DFT results

According to PBE0@PBE, KLiTa2O6 [C2] (-1% biaxial strain in the (010) plane) has a calculated band-gap energy of 6.86 eV.